DFT results

Q: What does rigid-ion Morse (force field) give for tetragonal O2Zr (+1% [110] uniaxial strain, lateral dimensions fixed) (remark: doubtful)?
A: The strain energy is 2.270 meV per atom and the uniaxial stress σ (positive in tension) is 6.559 GPa.

Task: estimate the GFN1-xTB (tight binding) result for HfO8Ti3 (Immm, #71) (+2% [010] uniaxial strain).
Answer: strain energy 2.800 meV per atom and uniaxial stress σ (positive in tension) 4.510 GPa

Task: estimate the PET-OMat-S (machine-learned potential) result for LaO3Y (P-3m1, #164) ((0001)-plane biaxial strain: +1.5%).
Answer: strain energy 4.799 meV per atom and average in-plane stress (tensile positive) 3.270 GPa

Task: estimate the PBEsol result for Ag7Li (Fm-3m, #225) ([001], [110] shear strain component = +1.5%).
Answer: strain energy 0.690 meV per atom and shear component of the stress tensor 0.876 GPa

Q: What does WC give for FH2La (P6/mmm, #191) (-1% [11-20] uniaxial strain)?
A: The strain energy is 0.445 meV per atom and the uniaxial stress σ (positive in tension) is -1.046 GPa.

Q: What does CHGNet 0.3.0 (machine-learned potential) give for PtSiV (P63/mmc, #194) ((0001)-plane biaxial strain: +0.75%)?
A: The strain energy is 0.408 meV per atom and the average in-plane stress (tensile positive) is 0.628 GPa.

Task: estimate the PBE result for 2H-Ge ((0001)-plane biaxial strain: -0.75%).
Answer: strain energy 1.236 meV per atom and average in-plane stress (tensile positive) -1.156 GPa

Task: estimate the SevenNet-0 (machine-learned potential) result for GeSi6Sn (R3m, #160) ((0001)-plane biaxial strain: +3.6%).
Answer: strain energy 23.25 meV per atom and average in-plane stress (tensile positive) 4.397 GPa

Task: estimate the MACE-MPA-0 (machine-learned potential) result for O6Pb2TiZr (I4/m, #87) ((001)-plane biaxial strain: -1.2%).
Answer: strain energy 3.148 meV per atom and average in-plane stress (tensile positive) -3.141 GPa

Task: estimate the rigid-ion Morse (force field) result for MgO2Zn (P3m1, #156) ((0001)-plane biaxial strain: +0.5%).
Answer: strain energy 0.278 meV per atom and average in-plane stress (tensile positive) 0.723 GPa

Task: estimate the MACE-MPA-0 (machine-learned potential) result for As2GaIn (Cm, #8) (+1.2% [100] uniaxial strain).
Answer: strain energy 0.781 meV per atom and uniaxial stress σ (positive in tension) 0.792 GPa

Task: estimate the MACE-MPA-0 (machine-learned potential) result for Cl3PY2 (P4/mmm, #123) (ε_biax = +1.5% in the (100) plane, all other strains zero).
Answer: strain energy 5.488 meV per atom and average in-plane stress (tensile positive) 2.030 GPa